## Au$_{3}$PdCa$_{3}$ in C2/m
r2SCAN results
average Bader charge of Ca: 1.41 e
average Bader charge of Pd: -0.77 e
average Bader charge of Au: -1.16 e

## AuAgC$_{4}$S$_{4}$O$_{12}$F$_{12}$ in C2/c
r2SCAN+rVV10 results
average Bader charge of Ag: 0.83 e
average Bader charge of Au: 1.38 e
average Bader charge of C: 1.92 e
average Bader charge of S: 3.38 e
average Bader charge of O: -1.29 e
average Bader charge of F: -0.66 e

## YSc6Zr2 in P-6m2
r2SCAN results
average Bader charge of Sc: 0.52 e
average Bader charge of Zr: -1.21 e

## PdCoTa in C2/m
r2SCAN results
average Bader charge of Ta: 1.29 e
average Bader charge of Co: -0.44 e
average Bader charge of Pd: -0.85 e